Simulation summary

HSE06 run on alpha-quartz silica (P3221), Y_Si, charge +1, spin 1, about C1 symmetry, nucleus: O with 1 Si at 1.66 Å, with the most spin (remark: a lower, rearranged state exists) finished: smallest-magnitude principal value of the ¹⁷O hyperfine tensor = 37.4 MHz, ¹⁷O HFC principal value A_ii (second largest in magnitude) = 43.2 MHz, largest-magnitude principal value of the ¹⁷O hyperfine tensor = -159 MHz, core-polarization contribution to the ¹⁷O isotropic hyperfine coupling constant = 57.8 MHz
HSE06 run on monoclinic hafnium oxide, (H_i–Sn_Hf) defect complex, charge 0, spin 1/2, about C1 symmetry, nucleus: O with 3 Hf at 2.12 to 2.22 Å and 1 Sn at 2.34 Å, 2.34 Å from the atom with the most spin (remark: this charge is never the stable one) finished: smallest-magnitude principal value of the ¹⁷O hyperfine tensor = -41.0 MHz, ¹⁷O HFC principal value A_ii (second largest in magnitude) = -41.1 MHz, largest-magnitude principal value of the ¹⁷O hyperfine tensor = -65.6 MHz, core-polarization contribution to the ¹⁷O isotropic hyperfine coupling constant = 5.95 MHz